Simulation summary

Calculations on the Li$_{\mathrm{In}}$ defect in bixbyite In$_2$O$_3$ (space group Ia-3, #206) (charge -1, spin 1/2, on the In site with 6 O at a mean 2.19 Å, about C1 symmetry, nucleus: In with 6 O at 2.09 to 2.28 Å, 2.28 Å from the atom with the most spin) with PBEsol on HSE06 geometries (remark: this charge is never the stable one; the isotropic part lacks core polarization) yield an isotropic hyperfine coupling constant a$_{iso}$ for ¹¹⁵In of -67.2 MHz and a ¹¹⁵In anisotropic HF coupling A$_{aniso}$ (A∥ = A$_{iso}$ + 2A_aniso) of -1.76 MHz. With PBEsol on HSE06 geometries, we obtain for a Sn$_{\mathrm{Ga}}$-O$_{\mathrm{i}}$ pair in InGaZnO$_4$ (space group P2/m, #10) (Ga and Zn ordered in rows, charge 0, spin 1/2, about C1 symmetry, nucleus: In with 7 O at 2.17 to 2.38 Å, 2.38 Å from the atom with the most spin) (remark: this charge is never the stable one; the isotropic part lacks core polarization) an isotropic hyperfine coupling constant a$_{iso}$ for ¹¹⁵In of -60.6 MHz and a ¹¹⁵In anisotropic HF coupling A$_{aniso}$ (A∥ = A$_{iso}$ + 2A_aniso) of -1.28 MHz.